First-principles data

Within r2SCAN molecular dynamics, one impact of a neutral 35 eV Ar atom on restructured variant of non-crystalline Si3N4 carrying both NH and F (incident along the normal, on a line that passes 1.77 Å from H 0.7 Å above the top and 1.30 Å from N at the top, slab at 0 K, depths below the host's highest atom, negative above it) (remark: one trajectory, not a mean; a learned potential made the glass) is found to have a lattice kinetic energy of the slab at time 246.6 fs of 8.93 eV and a lattice kinetic energy of the slab at time 327.3 fs of 10.04 eV.
One impact of a neutral 8 eV He atom on clean W(100) (incident along the normal, on a line that passes 1.87 Å from W at the top and 0.60 Å from W 1.5 Å below the top, slab at 0 K, depths below the host's highest atom, negative above it) was studied in r2SCAN molecular dynamics (remark: one trajectory, not a mean), where its lattice kinetic energy of the slab at time 0.7 fs equals 0.00 eV, its lattice kinetic energy of the slab at time 4 fs equals 0.00 eV, its lattice kinetic energy of the slab at time 7.4 fs equals 0.00 eV, its lattice kinetic energy of the slab at time 10.9 fs equals 0.00 eV, its lattice kinetic energy of the slab at time 14.8 fs equals 0.01 eV and its lattice kinetic energy of the slab at time 20.7 fs equals 0.08 eV.
Within r2SCAN molecular dynamics, one impact of a neutral 25 eV Ar atom on clean (100) surface of silicon with buckled dimers in a p(2×2) arrangement (incident at 75° from the normal, on a line that passes 0.90 Å from Si at the top and 1.96 Å from Si 0.7 Å below the top, slab at 0 K, depths below the host's highest atom, negative above it) (remark: one trajectory, not a mean) is found to have a lattice kinetic energy of the slab at time 152.1 fs of 1.41 eV and a lattice kinetic energy of the slab at time 194.3 fs of 2.03 eV.
One impact of a neutral 25 eV Ar atom on pristine (100) facet of MgO (incident along the normal, aimed at a point 0.1 Å from the highest Mg atom, on a line that passes 0.10 Å from Mg at the top and 0.09 Å from O 2.1 Å below the top, slab at 0 K, depths below the host's highest atom, negative above it) was studied in r2SCAN molecular dynamics (remark: the total energy wasn't well conserved; one trajectory, not a mean), where its lattice kinetic energy of the slab at time 1.2 fs equals 0.00 eV, its lattice kinetic energy of the slab at time 7.1 fs equals 0.00 eV, its lattice kinetic energy of the slab at time 13 fs equals 0.00 eV, its lattice kinetic energy of the slab at time 18.9 fs equals 0.01 eV, its lattice kinetic energy of the slab at time 25.3 fs equals 1.69 eV and its lattice kinetic energy of the slab at time 26.8 fs equals 4.22 eV.